At the rev-vdW-DF2 level, MoReS6Ti in Cm, #8 (ε_[100] = +3.6%, uniaxial) shows a N(E) within ~0.2 eV of EF of 0.212 states/eV per atom, a strain-induced change in total energy of 1.832 meV/atom and a uniaxial stress (tension positive) of 0.814 GPa. At the PBEsol level, CoCuAl2 in Cmme shows a volume of 12.1 Å3/atom.